Simulation summary

With LAK on r2SCAN geometries, we obtain for a Zn atom (bonded to 4 O; 3.70 Å from the defect) at an O vacancy (charge +2; the missing O was bonded to 1 In, 1 Ga and 1 Zn; nearest metals Ga at 2.1 Å, In at 2.5 Å, Zn at 2.5 Å, In at 3.3 Å and Ga at 3.4 Å) in reduced-density amorphous InGaZnO4 (ρ = 4.75 g cm⁻³) (remark: such values missed their lab check; a learned potential made the glass) a quadrupole coupling C_Q of ⁶⁷Zn of -17.5 MHz.
Calculations on a free-standing (112)-oriented anatase TiO2 film (I41/amd, 6 cation layers thick) (HF coverage of 3 per 29 Å² on each side) with r2SCAN+rVV10 (remark: not checked against measurements) yield a mean bond length of OH bound to 2 cations (at the surface) of 1.94 Å, a mean Bader charge of OH bound to 2 cations (at the surface) of -0.55 e and a mean Bader charge of H2O bound to no cations (at the surface) of 0.08 e.
Calculations on an O atom (bonded to 3 Ga; 3.72 Å from the defect) at an O vacancy (charge +2; the missing O was bonded to 3 Ga; nearest metals Ga at 2.4 Å, Ga at 2.4 Å, Ga at 3.0 Å, Ga at 3.2 Å and Ga at 3.5 Å) in Ga2O3 with an amorphous structure with r²SCAN (remark: such values missed their lab check; a learned potential made the glass; includes a lasting rearrangement of the glass) yield a quadrupole coupling C_Q of ¹⁷O of 5.34 MHz and a field-gradient asymmetry η of 0.75.
Calculations on SiHCl2 adsorption on Ru/Si-terminated CsCl-type RuSi(110) with RPBE//rev-vdW-DF2 (remark: the same calculation in rev-vdW-DF2 missed its lab check) yield a formation energy (against HCl(g), SiH4(g) and H2(g)) of -2.16 eV.
With r2SCAN+rVV10, we obtain for an Mo(100) substrate with a pseudomorphic Zn coating (remark: this method missed its lab check on wetting; the slab's magnetism may be an artefact) an energy per atom to add monolayer 1 from the unstrained bulk metal (negative if it wets) of -1.23 eV, an energy per atom to add monolayer 2 from the unstrained bulk metal of 0.08 eV, an energy per atom to add monolayer 3 from the unstrained bulk metal of 0.12 eV, a change in surface energy from the first monolayer, against the bulk metal of -1.99 J/m², a binding energy per atom of the first monolayer against free atoms (positive if bound) of 2.91 eV and an energy per atom to bury the first monolayer under the substrate's top layer of 2.03 eV.
Calculations on wurtzite AlN doped with Be on 6.25% of cation sites and charge-compensated by vacancies on 2.08% of the N sites (no applied stress, one SQS realization with cell contents Al45Be3N47) with HSE06 on r2SCAN+rVV10 geometries (remark: this method missed its lab check) yield a theoretical band gap (counting any defect levels) of 3.02 eV.
Calculations on the gas-phase dissociation GeMe2Cl2 → GeMeCl2 + CH3 with r2SCAN-D4//ωB97X-D3(BJ) (remark: not checked against measurements) yield a bond dissociation energy at 0 K of 3.08 eV.
With RPBE ΔSCF on r2SCAN+rVV10 geometries, we obtain for a C atom (bonded to 3 H and C; one of 2 alike) of intact adsorbed SiH3(NEt2) on bare (110) face of RuAl (adsorbate coverage of 1.00 per nm²) (remark: not checked against measurements; at best metastable, as a reacted form is lower) a core-level C 1s binding-energy shift (relative to C bonded to 3 H and C in gaseous SiH3(NEt2), after adding the adsorbate-free surface's work function) of -0.96 eV.
With r²SCAN, we obtain for Si replacing As at the coherent twin interface with (111) twin plane in AsIn [F-43m] (rotational twin, charge state -1) a Bader charge of Si (on the site nearest the fault plane) of -0.43 e, a distance from Si to its nearest atom (on the site nearest the fault plane) of 2.557 Å, a Bader charge of Si (far from the fault) of -0.43 e and a distance from Si to its nearest atom (far from the fault) of 2.557 Å.
With ωB97M(2)//PBE0-D3(BJ), we obtain for the gas-phase reaction SnH3(OSiMe3) → SnH2 + SiMe3(OH) (remark: not checked against measurements) an activation enthalpy at 298 K (one step) of 209.8 kJ/mol.
Calculations on the Cl_W defect 3.1 Å beneath the Si-terminated surface of tetragonal WSi2(112) (chlorine relaxes away from the ideal site) with rev-vdW-DF2 (remark: this method missed its lab check on pure metals) yield a substitution energy (Cl taken from gaseous HCl minus ½ H2, W returned to solid W) of 4.81 eV and a segregation energy (from the like site 5.1 Å deep, negative if this site is favored) of -1.01 eV.
Calculations on Sr/Ge co-substituted wurtzite AlN with cation-site fractions of 8.33% Sr and 8.33% Ge (no applied stress, one SQS realization with cell contents Al40Sr4Ge4N48) with r2SCAN+rVV10 (remark: not checked against measurements) yield a lattice constant a of 3.171 Å and a lattice constant c of 5.100 Å.
Calculations on a complex of interstitial oxygen and interstitial oxygen in α-Ge (defect charge 0, lattice constants taken from experiment) with r²SCAN yield a Bader charge of Ge (one atom 1.2 Å from the defect's centre) of 1.06 e, a Bader charge of Ge (one atom 2.0 Å from the defect's centre) of 0.58 e, a Bader charge of Ge (mean over 2 atoms 3.1 Å from the defect's centre, the lower in value of 2 sorts there) of -0.03 e, a Bader charge of Ge (one atom 3.1 Å from the defect's centre, the higher in value of 2 sorts there) of 0.55 e, a Bader charge of Ge (mean over 2 atoms 3.4 Å from the defect's centre) of 0.01 e and a Bader charge of Ge (one atom 3.7 Å from the defect's centre) of 0.08 e.
With r2SCAN+rVV10, we obtain for a single Ni adatom on θ-TaN(0001), with a full layer of NH in the places of the next N (remark: this method missed its lab check on barriers; the slab's magnetism may be an artefact; an idealized termination) a hopping diffusion barrier in the easiest direction of 0.739 eV.
With binary-encounter-Bethe (BEB) theory on Hartree-Fock orbitals with an ωB97M-V threshold, we obtain for gaseous ZrClBr3 (name: tribromochlorozirconium) (remark: not checked against measurements; Hartree-Fock's electronic state may differ from DFT's) a total electron-impact ionization cross section at 12 eV of 0.176 Å², a total electron-impact ionization cross section at 15 eV of 2.52 Å², a total electron-impact ionization cross section at 20 eV of 7.35 Å², a total electron-impact ionization cross section at 30 eV of 13.0 Å², a total electron-impact ionization cross section at 50 eV of 17.0 Å² and a total electron-impact ionization cross section at 70 eV of 17.5 Å².
Calculations on an O atom (bonded to 1 Ga at 1.83 Å and 2 In at 2.02 to 2.21 Å; 2.8 Å from the defect's centre; 5.1 Å into the amorphous InGaZnO4 from the interface) at an O vacancy (charge +2; 5.2 Å into the amorphous InGaZnO4 from the interface) in a stack of bilayer of a-HfO2 on top of a-InGaZnO4 with HSE06 ΔSCF (remark: atoms' shifts narrowly missed their lab check; one small model of the interface; includes a wider rearrangement of the stack; atoms move off their sites) yield a core-level O 1s binding-energy shift (relative to the mean line inside the amorphous InGaZnO4 without the defect) of 0.18 eV.
With rev-vdW-DF2, we obtain for the O-transfer step from adsorbed COOH to the Ru(10-11) surface, COOH* → COH* + O* (remark: not checked against measurements) a reaction energy (each species adsorbed separately) of -1.01 eV.
Calculations on a +2 charged peroxide defect (self-trapped holes) in amorphous indium gallium zinc oxide (In:Ga:Zn = 2:3:1) (on atoms within a few Å of an O site at the VBM, initially bonded to Ga (1.90 Å), Zn (1.96 Å) and In (2.09 Å)) with HSE (remark: a learned potential made the glass; not checked against measurements, and a related check on crystals missed; one site in one model) yield a transition level below conduction band (+2/0) of 1.83 eV and a transition level above valence band (+2/0) of 1.00 eV.
With RPBE//r2SCAN+rVV10, we obtain for the reaction 1/2 H2(g) → H(surface) on MoS2 nanosheet one layer thick, carrying 8.6 H adatoms per square nanometre (in-plane supercell area: 1.40 nm2) (remark: not checked against measurements; a rebuilt layer, which a real surface needn't reach) a mean reaction energy (from zero up to this coverage) of 0.99 eV and a mean reaction energy (from 5.7 per nm² up to this coverage) of -0.01 eV.
Calculations on CH2CHCHC* dissociation to CHCHCHC* + H* on the CoSi(100) surface exposing both Co and Si with rev-vdW-DF2 (remark: this method missed its lab check) yield an activation barrier from the adsorbed reactant of 0.40 eV.
With CCSD(T)//PBE0-D3(BJ), we obtain for the gas-phase reaction CH3CH(CH3)NHCCH → CH3CHCH2 + CHCNH2 (remark: the same calculation in ωB97M-V missed its lab check on main-group barriers) an activation enthalpy at 298 K (one step) of 290.1 kJ/mol.
Calculations on interstitial vanadium in zincblende Si0.5Ge0.5 [F-43m] (ordered alloy, total magnetic moment 2 μB for q = +1 and 1 μB for q = 0, metastable configuration for q = +1) with HISS (remark: a lower electronic state was found; the spin is unsure; this method missed its lab check) yield a transition level above valence band (+1/0) of 1.27 eV and a transition level below conduction band (+1/0) of 0.08 eV.
Calculations on Ni adatom on Ni(111), ε_biax = −1.5% with r2SCAN+rVV10 (remark: not checked against measurements) yield a hopping diffusion barrier in the easiest direction of 0.096 eV.
With HSE, we obtain for Si on Ti's site in a stack of monoclinic HfO2(010) between TiN(001) electrodes (electrode plane in contact with the oxide, interface 1, first shell of 5 N + 1 O, defect coverage 9.4×10¹³ cm⁻²) (remark: one site in one model; only its sign was checked against measurements) a shift of the electron barrier (positive if the effective work function rises) of -0.10 eV.
With PBE0-D4//rev-vdW-DF2, we obtain for solid W(C2HF2N)(CO)5 (C2HF2N has SMILES [C-]#[N+]C(F)F) (molecular solid in P-1, primitive cell of 2 formula units, assumed to pack like the corresponding chromium compound) (remark: the same calculation in rev-vdW-DF2 missed its lab check on differences between like compounds; melting and decomposition are ignored; this method overstates metal-organics' vapor pressures, on average over tenfold; a very soft mode may overstate the entropy and pressure) a log10 of the vapor pressure in Pa (-50 °C) of -1.4, a log10 of the vapor pressure in Pa (0 °C) of 2.3, a log10 of the vapor pressure in Pa (25 °C) of 3.7, a log10 of the vapor pressure in Pa (50 °C) of 4.9 and a sublimation temperature at a vapor pressure of 1 Torr of 270 K.
Calculations on the reaction SiH3(g) + H* → SiH4(g) (abstraction by a radical) at a surface Si atom on hydrogen-terminated Si(110) surface (1.25 nm² simulation cell) with rev-vdW-DF2//r2SCAN+rVV10 (remark: not checked against measurements) yield a reaction energy (from the separated reactants to the separated products) of -0.54 eV, a reaction energy (from the separated reactants to the adsorbed products, before desorption) of -0.70 eV and a desorption energy of the gaseous product of 0.16 eV.
Calculations on NH3 adsorbed on α-quartz SiO2(10-10) with 7.6 vicinal silanols per nm² (coverage 0.76 per nm², intact) with r2SCAN+rVV10 yield a shortest hydrogen bond (O-H···N, from the surface's H to the acceptor) of 1.54 Å and a largest change in N-H bond length on adsorption of 0.005 Å.
Calculations on V on Hf's site in monoclinic HfO2 [P21/c] (charge +1) with HSE yield a distance from V to O (the nearest O) of 1.72 Å, a stretching force constant between V and O (the nearest O) of 19.5 eV/Å², a distance from V to O (the 2nd nearest O) of 1.77 Å, a stretching force constant between V and O (the 2nd nearest O) of 11.6 eV/Å², a distance from V to O (the 3rd nearest O) of 1.92 Å and a stretching force constant between V and O (the 3rd nearest O) of 3.1 eV/Å².
With r²SCAN, we obtain for manganese at the coincidence-lattice interface of rhodium (111) with the titanium-terminated (111) face of TiN (one impurity atom per 1.00 nm², near-coincidence match of 16:13 surface cells, in-plane rotation 13.9°, misfit accommodated by straining TiN -0.4% and -0.4%) (remark: not checked against measurements; an idealized interface, with no sites tried inside the TiN; the conductor would break within itself first) a free-surface segregation energy from a substitutional site in bulk Rh (negative if bound) (solute on the Rh fracture surface) of -0.29 eV.
With r2SCAN + defect scattering theory, we obtain for off-center Cu on the Zr site in Si2Zr [Cmcm] (remark: not checked against measurements) a residual resistivity in the dilute limit (averaged over directions) of 40.4 μΩ cm per at.%, a residual resistivity in the dilute limit (along a) of 29.2 μΩ cm per at.%, a residual resistivity in the dilute limit (along b) of 66.8 μΩ cm per at.% and a residual resistivity in the dilute limit (along c) of 25.1 μΩ cm per at.%.
Calculations on Ga-doped wurtzite ZnO with Ga on 8.33% of cation sites and charge-compensating vacancies on 4.17% of cation sites (no applied stress, one SQS realization with cell contents Zn42Ga4O48) with r²SCAN (remark: not checked against measurements) yield a lattice constant a of 3.236 Å and a lattice constant c of 5.190 Å.
With transition-state theory on HSE06-D3(BJ)//r2SCAN+rVV10, we obtain for the reaction SiH4(g) → SiH3* + H* (dissociative adsorption; SiH3 goes to the Al adatom and H to the Al rest atom) at an adatom and the nearest rest atom (bare Al and bare Al) on Al-adatom (2 × 2) structure of the clean AlN(0001) surface (computational cell spanning 1.00 nm^2) (remark: r2SCAN+rVV10 missed its lab check on barriers; other bonds change too) a log10 of the rate of crossing the barrier in s⁻¹ (from the gas at 1 Torr, per free site, 1600 °C) of 4.6.